First-principles data

1. β-gallium(III) oxide [C2/m, #12], Ga vacancy defect neighboring a Ca-on-Ga substitution, Ga sites with 4 O ligands, mean bond length 1.84 Å, and 6 O ligands, mean bond length 2.00 Å, net spin moment 1 μB when the charge is -1 and 0 μB when it is -2: r2SCAN (remark: one charge is never the lowest (negative U); the carrier changes its orbital on the way; the host also self-traps holes; from an extrapolated curve; such barriers missed their lab check, and real ones can be far lower) classical capture barrier from the configuration-coordinate curves (hole capture at charge -2) 0.07 eV
2. silicon, substitutional S dopant neighboring a substitutional N dopant, spin magnetic moments of 0 and 1 μB in charge states +1 and 0, respectively: r2SCAN (remark: depends on the cell's size; such barriers missed their lab check, and real ones can be far lower) classical capture barrier from the configuration-coordinate curves (electron capture at charge +1) 0.06 eV, Marcus capture barrier (electron capture at charge +1) 0.04 eV
3. monoclinic hafnia, O vacancy defect neighboring a Mg-on-Hf substitution, at the O site with 3 Hf neighbors (average distance 2.08 Å), spin moment 0 μB in the +2 charge state and 1 μB in the +1 charge state: HISS (remark: one charge is never the lowest (negative U); the carrier changes its orbital on the way; one vibration describes it poorly; the host also self-traps holes; such barriers missed their lab check, and real ones can be far lower) classical capture barrier from the configuration-coordinate curves (hole capture at charge +1) 0.57 eV
4. hexagonal lanthana, Sb-on-La substitution, spin magnetic moments of 1 and 0 μB in charge states +1 and 0, respectively: DD-r²SCAN (remark: one charge is never the lowest (negative U); the host also self-traps holes; from an extrapolated curve; such barriers missed their lab check, and real ones can be far lower) classical capture barrier from the configuration-coordinate curves (hole capture at charge 0) 0.41 eV
5. h-boron nitride, interstitial H atom, spin magnetic moments of 0 and 1 μB in charge states +1 and 0, respectively: DD-r²SCAN (remark: one charge is never the lowest (negative U); the carrier changes its orbital on the way; such barriers missed their lab check, and real ones can be far lower) classical capture barrier from the configuration-coordinate curves (hole capture at charge 0) 0.60 eV
6. bixbyite In2O3 [Ia-3], Ga on In's site next to a vacancy of In, on the In site with 6 O neighbours at a mean 2.19 Å and the In site with 6 O neighbours at a mean 2.19 Å, net spin 3 μB at charge +2 and 2 μB at charge +1: DD-r²SCAN (remark: the same atoms are lower as another defect; the host also self-traps holes; such barriers missed their lab check, and real ones can be far lower) classical capture barrier from the configuration-coordinate curves (hole capture at charge +1) 0.00 eV, Marcus capture barrier (hole capture at charge +1) 0.00 eV
7. zircon-type ZrSiO4, P-on-Si substitution, spin state with total moment 1 μB for defect charge -2 and 0 μB for defect charge -3, metastable form of the defect at charge -3: HSE06 (remark: one charge is never the lowest (negative U); such barriers missed their lab check, and real ones can be far lower) classical capture barrier from the configuration-coordinate curves (electron capture at charge -2) 0.18 eV, Marcus capture barrier (electron capture at charge -2) 0.16 eV
8. 4H-silicon carbide, Mg-on-Si substitution neighboring a Mg-on-Si substitution, kk configuration on Si sites, total magnetic moment 2 μ_B for q = -2 and 1 μ_B for q = -3: HISS (remark: the spin is unsure; the pair isn't bound at some charges; from an extrapolated curve; such barriers missed their lab check, and real ones can be far lower) classical capture barrier from the configuration-coordinate curves (electron capture at charge -2) 1.06 eV, classical capture barrier from the configuration-coordinate curves (hole capture at charge -3) 1.29 eV
9. gallium(III) arsenide, interstitial H atom neighboring a Ga vacancy defect, spin magnetic moments of 1 and 0 μB in charge states -1 and -2, respectively: r2SCAN (remark: from an extrapolated curve; such barriers missed their lab check, and real ones can be far lower) classical capture barrier from the configuration-coordinate curves (hole capture at charge -2) 0.32 eV
10. HfZrO4 [Pc], vacancy of Hf, net spin 0 μB at charge 0 and 1 μB at charge -1: HISS (remark: the same atoms are lower as another defect; a lower electronic state was found; the carrier changes its orbital on the way; one vibration describes it poorly; the host also self-traps holes; such barriers missed their lab check, and real ones can be far lower) classical capture barrier from the configuration-coordinate curves (hole capture at charge -1) 0.41 eV, Marcus capture barrier (hole capture at charge -1) 0.18 eV
11. α-Al2O3 [R-3c], Zn on Al's site next to interstitial H, net spin 2 μB at charge +2 and 1 μB at charge +1: HSE06 (remark: it has rearranged away from the named sites; one vibration describes it poorly; such barriers missed their lab check, and real ones can be far lower) classical capture barrier from the configuration-coordinate curves (hole capture at charge +1) 0.25 eV
12. InGaZnO4 [P2/m], Ga on Zn's site next to interstitial O, with its cations ordered, net spin 0 μB at charge +1 and 1 μB at charge 0, in a metastable form at charge +1: HISS (remark: a lower electronic state was found; one charge is never the lowest (negative U); the pair isn't bound at some charges; one vibration describes it poorly; such barriers missed their lab check, and real ones can be far lower) classical capture barrier from the configuration-coordinate curves (hole capture at charge 0) 0.07 eV
13. 2H-tungsten disulphide [P63/mmc, #194], interstitial H atom, spin magnetic moments of 1 and 0 μB in charge states 0 and -1, respectively: HSE06 (remark: such barriers missed their lab check, and real ones can be far lower) classical capture barrier from the configuration-coordinate curves (electron capture at charge 0) 0.09 eV, Marcus capture barrier (electron capture at charge 0) 0.11 eV, Marcus capture barrier (hole capture at charge -1) 2.20 eV
14. α-quartz SiO2 [P3221], Zr on Si's site next to a vacancy of O, net spin 0 μB at charge 0 and 1 μB at charge -1: HISS (remark: from an extrapolated curve; such barriers missed their lab check, and real ones can be far lower) classical capture barrier from the configuration-coordinate curves (electron capture at charge 0) 0.04 eV
15. gallium antimonide, Sb-on-Ga antisite defect, spin magnetic moments of 1 and 0 μB in charge states +1 and 0, respectively: DD-r²SCAN (remark: such barriers missed their lab check, and real ones can be far lower) classical capture barrier from the configuration-coordinate curves (electron capture at charge +1) 0.01 eV, Marcus capture barrier (electron capture at charge +1) 0.00 eV, classical capture barrier from the configuration-coordinate curves (hole capture at charge 0) 1.23 eV, Marcus capture barrier (hole capture at charge 0) 1.57 eV
16. tetragonal SrTiO3 [I4/mcm], vacancy of Ti, net spin 0 μB at charge -2 and 1 μB at charge -3, in a metastable form at charge -2: r2SCAN (remark: one charge is never the lowest (negative U); one vibration describes it poorly; depends on the cell's size; may include a distortion of the host itself; from an extrapolated curve; such barriers missed their lab check, and real ones can be far lower) classical capture barrier from the configuration-coordinate curves (electron capture at charge -2) 0.32 eV, Marcus capture barrier (electron capture at charge -2) 0.18 eV, classical capture barrier from the configuration-coordinate curves (hole capture at charge -3) 0.58 eV, Marcus capture barrier (hole capture at charge -3) 0.56 eV
17. germanium, substitutional C dopant neighboring a substitutional As dopant, spin magnetic moments of 1 and 0 μB in charge states 0 and -1, respectively: DD-r²SCAN (remark: the pair isn't bound at some charges; from an extrapolated curve; such barriers missed their lab check, and real ones can be far lower) classical capture barrier from the configuration-coordinate curves (electron capture at charge 0) 0.00 eV, classical capture barrier from the configuration-coordinate curves (hole capture at charge -1) 0.43 eV
18. zinc telluride, Sb-on-Zn substitution, spin magnetic moments of 0 and 1 μB in charge states +1 and 0, respectively: HISS (remark: one vibration describes it poorly; from an extrapolated curve; such barriers missed their lab check, and real ones can be far lower) classical capture barrier from the configuration-coordinate curves (electron capture at charge +1) 0.05 eV
19. cadmium telluride, Ta-on-Cd substitution, spin magnetic moments of 0 and 1 μB in charge states +3 and +2, respectively: DD-r²SCAN (remark: from an extrapolated curve; such barriers missed their lab check, and real ones can be far lower) classical capture barrier from the configuration-coordinate curves (electron capture at charge +3) 1.10 eV
20. rutile TiO2 [P42/mnm], Mg on Ti's site, net spin 0 μB at charge 0 and 1 μB at charge -1, in a metastable form at charge -1: HISS (remark: the same atoms are lower as another defect; one charge is never the lowest (negative U); depends on the cell's size; the host also self-traps holes; such barriers missed their lab check, and real ones can be far lower) classical capture barrier from the configuration-coordinate curves (hole capture at charge -1) 1.11 eV, Marcus capture barrier (hole capture at charge -1) 1.03 eV
21. gallium(III) phosphide, P vacancy defect, spin magnetic moments of 0 and 1 μB in charge states -1 and -2, respectively: DD-r²SCAN (remark: one charge is never the lowest (negative U); from an extrapolated curve; such barriers missed their lab check, and real ones can be far lower) classical capture barrier from the configuration-coordinate curves (electron capture at charge -1) 0.00 eV
22. Cu2O [Pn-3m], Zn on Cu's site, net spin 0 μB at charge +1 and 1 μB at charge 0: r2SCAN (remark: one vibration describes it poorly; such barriers missed their lab check, and real ones can be far lower) classical capture barrier from the configuration-coordinate curves (hole capture at charge 0) 0.35 eV, Marcus capture barrier (hole capture at charge 0) 0.18 eV
23. magnesia, Tc-on-Mg substitution, spin magnetic moments of 3 and 2 μB in charge states +2 and +1, respectively: r2SCAN (remark: from an extrapolated curve; such barriers missed their lab check, and real ones can be far lower) classical capture barrier from the configuration-coordinate curves (electron capture at charge +2) 1.19 eV
24. cassiterite (stannic oxide), Ni-on-Sn substitution, spin magnetic moments of 1 and 0 μB in charge states +1 and 0, respectively: HSE06 (remark: such barriers missed their lab check, and real ones can be far lower) classical capture barrier from the configuration-coordinate curves (electron capture at charge +1) 0.47 eV, classical capture barrier from the configuration-coordinate curves (hole capture at charge 0) 0.10 eV